First-principles data

YSc5Ga6O18 in P3; SCAN (remark: doubtful: it includes the strain energy of another functional's geometry); mixing energy relative to YGaO3 and ScGaO3 in the P63cm structure: 2.138 meV/atom